DFT results

* the gas-phase ion-pair formation e⁻ + POF2 → POF⁺ + F⁻ + e⁻: ωB97M-V//ωB97X-D3(BJ) (remark: not checked against measurements) minimum energy thermochemically required for the reaction at 0 K 11.69 eV
* aqueous cleavage of the Si-As bond of SiH2(OH)-AsH2 (a cluster model of arsenic-doped silicon) by HF, 3 additional explicit water molecules, 1 M etchant, associative mechanism: LC-ωPBE-D3(BJ)/SMD//B3LYP-D4 (remark: this method missed its lab check; the change with temperature is unreliable) log10 k (Eyring, per bond, k in s⁻¹, 80 °C, 1 M etchant) 3.4
* the gas-phase reaction Ti(N(CH3)2)2Cl2 → Ti(CH3NCH2)(N(CH3)2)Cl2 + H: ωB97M(2)//PBE0-D3(BJ) (remark: not checked against measurements) molar enthalpy of reaction at 298 K 342.3 kJ/mol
* interstitial O at the (011) twin boundary of C54-TiSi2, 0.88 solute atoms per nm², with a the shortest axis and c the longest: r²SCAN + Landauer transport (remark: this method missed its lab check on pure metals' clean boundaries) impurity-induced excess boundary resistance (resistance × area) 0.214 fΩ m², RA 1.04 fΩ m², mean probability of electron backscattering at the interface 38.8 %, Landauer conductance per unit area 0.3743 ×10¹⁵ S/m²
* Sc-doped m-ZrO2 (P21/c), 6.25 cat% Sc, with 1.56% compensating O vacancies, ε_xx = ε_yy = +3% referred to the polar phase's (001) plane, this phase's own lowest-energy orientation, one SQS realization, Zr30Sc2O63: r²SCAN+rVV10 Sc effective coordination number 6.1, mean Sc bond length 2.134 angstrom, Zr effective coordination number 6.6, mean Zr bond length 2.143 angstrom, O effective coordination number 3.4, mean O bond length 2.145 angstrom
* low quartz (SiO2), defect pair of a substitutional aluminum impurity at the silicon site and a substitutional fluorine impurity at the oxygen site, charge +1, spin 1/2, about C1 symmetry, nucleus: Si with 4 O at 1.60 to 1.63 Å, 3.65 Å from the atom with the most spin: HSE (remark: HSE06, which gave the structure, may spread the hole too far; the isotropic part lacks core polarization) ²⁹Si isotropic hyperfine coupling constant 13.6 MHz, A_dip(²⁹Si) (A∥ = A_iso + 2A_dip) -0.46 MHz
* beta-Si3N4 (space group P63/m), silicon vacancy, energetically preferred configuration in each charge state: r²SCAN (remark: not checked against measurements) lowest eigenvalue of the elastic dipole tensor in charge state -2, with the Fermi level at the VBM (positive for lattice expansion) -9.7 eV, median eigenvalue of P_ij for q = -2 and E_F = E_v (positive = lattice expansion) 1.1 eV, largest eigenvalue of the defect force-dipole tensor at charge -2, with the Fermi level at the valence band edge (positive when the defect expands the lattice) 4.8 eV
* a-In–Ga–Zn–O with cation ratio In:Ga:Zn = 1:1:2, O atom (bonded to 2 Ga and 1 Zn; 3.54 Å from the defect) at interstitial H (charge -1; as H on metal; nearest metals Ga at 1.6 Å, Zn at 2.1 Å, Ga at 2.6 Å, Zn at 2.7 Å and Ga at 3.1 Å): HSE06 on r²SCAN geometries (remark: such values missed their lab check; a learned potential made the glass; usually not the lowest form at this charge) ¹⁷O C_Q 4.91 MHz